First-principles data

HfGaAl2 (Fmmm); MS2; N(E) within ~0.4 eV of EF: 0.304 states/eV per atom
trigonal Ti3NbAl2N2 (P3m1, no. 156); LDA (remark: doubtful: it includes the strain energy of another functional's geometry); formation energy per atom: -1.3 eV/atom
tetragonal Cu3AsSe4 (I-42m, no. 121), applied [110]–[001] shear of +1.5%; PET-MAD-S 1.6 (machine-learned potential); strain energy: 0.645 meV/atom; shear stress: 0.584 GPa
tetragonal In2SbS (P4/mmm, no. 123); HISS; elastic stiffness c33: 124.0 GPa; elastic stiffness c44: 29.47 GPa; Poisson's ratio (Voigt–Reuss–Hill average): 0.278; longitudinal sound velocity vl (polycrystalline): 4.176 km s⁻¹; polycrystalline shear wave velocity: 2.317 km s⁻¹; θD^el: 263.3 K
rhombohedral RhIr2Al4 (R-3m, no. 166); PBEsol; N(E) within ~0.2 eV of EF: 0.422 states/eV per atom; Voigt–Reuss–Hill shear modulus: 81.07 GPa; Young's modulus (Voigt–Reuss–Hill average): 212.8 GPa; elastic stiffness c11: 319.8 GPa; elastic stiffness c12: 131.7 GPa; elastic stiffness c13: 128.2 GPa
cubic SrFeO3, (110) plane strained biaxially by -3%; PBEsol; N(E) within ~0.2 eV of EF: 0.225 states/eV per atom; degree of spin polarisation around EF: -32.67 %; maximum spin magnetic moment on a single atom: 2.629 μ_B; strain energy: 24.06 meV/atom; mean biaxial stress (tension positive): -12.02 GPa [measured: unstrained SrFeO3 (cubic perovskite, Pm-3m): ordered moment = 2.7 μB (for Fe, 77 K, stoichiometric, helical order)]
ZrRhAg2 (I4/mmm); r2SCAN; in-plane ρ0 × λ (⊥ c): 14.83 10⁻¹⁶ Ω m²; ρλ along the c-axis: 42.65 10⁻¹⁶ Ω m²
LaYIr2Al (C2); HSE06; calculated energy band gap: 0.0 eV
tetragonal LiAgB2Se4 (I-4, no. 82); r2SCAN; average volume per atom: 18 Å3/atom
MgZnO2 (R3m), at 10 GPa; HSE06+BSE; n(589 nm) with excitonic effects: 1.966
orthorhombic BaSc2Te4 (Cccm, no. 66); HSE06; calculated energy band gap: 2.4 eV
cubic CaAgCu4 (F-43m, no. 216); r2SCAN; formation energy per atom: -0.1 eV/atom
tetragonal ordered Sr0.75Ca0.25H2 (I4/mmm, no. 139); r²SCAN+D3(BJ)-ATM; harmonic mean of the directional hole effective masses: 0.346 m_e
Ba2SF2 (P-3m1), on the lattice of Sr2SF2; HSE06+BSE; binding energy of the lowest zero-momentum exciton: 0.682 eV; energy of the lowest optically active exciton: 3.854 eV; n(589 nm) with excitonic effects: 2.049
monoclinic Sr4TiSnO8 (C2/m, no. 12); r2SCAN; average volume per atom: 14 Å3/atom
hexagonal YRhP (P-62m, no. 189); MS-PBEl; N(E) within ~0.2 eV of EF: 0.671 states/eV per atom
trigonal CaPbSO6 (P312, no. 149); r2SCAN; average volume per atom: 12 Å3/atom
Sn7C3 (Imm2); r2SCAN (remark: without LO-TO splitting); maximum zone-center phonon frequency (no LO-TO splitting): 614 1/cm
monoclinic Ti2Ta4N3 (Cm, no. 8); PBEsol; N(E) within ~0.2 eV of EF: 0.322 states/eV per atom; Voigt–Reuss–Hill shear modulus: 142.9 GPa; Young's modulus (Voigt–Reuss–Hill average): 365.4 GPa; Poisson's ratio (Voigt–Reuss–Hill average): 0.278; longitudinal sound velocity vl (polycrystalline): 6.093 km s⁻¹; polycrystalline shear wave velocity: 3.377 km s⁻¹
tetragonal LaCoGa5 (P4/mmm, no. 123); PBEsol+DMFT; highest long-lived on-site d-electron moment in the paramagnetic (PM) phase: 0.112 μ_B; maximum equal-time d-shell moment: 1.395 μ_B; ratio of the quasiparticle effective mass to the band mass: 1.130
tetragonal ordered Sc0.25In0.25Al0.5N (P-4m2, no. 115); PBEsol on HSE06 bands + spin-orbit coupling; spherically averaged electron mobility μn (300 K): 738.0 cm²/Vs; μe,ab (300 K): 721.1 cm²/Vs; mobility of electrons parallel to the c axis at T = 300 K: 771.7 cm²/Vs; 300 K electron mobility averaged within the strain plane: 721.1 cm²/Vs; out-of-plane component of the electron mobility μn under in-plane strain (300 K): 771.7 cm²/Vs; Tr(μh)/3 at T = 300 K: 32.01 cm²/Vs
trigonal Mg3Cu3S4Te2 (P3m1, no. 156); MACE-MPA-0 (machine-learned potential); wavenumber of the lowest-lying optical phonon at the Brillouin zone centre (negative if imaginary): 17.01 1/cm
HfZrPt2Ga4 (Amm2); PBEsol; wavenumber of the lowest-lying optical phonon at the Brillouin zone centre (negative if imaginary): 77.10 1/cm
GaAl2P3 (I-4m2), at 2 GPa; PET-OMat-S (machine-learned potential); average volume per atom: 20 Å3/atom